Simulation summary

According to DFT (PBE), Pd1 Pt1 (#227) has an energy difference ΔE with respect to the R-3m ordered configuration of 0.984 meV per atom.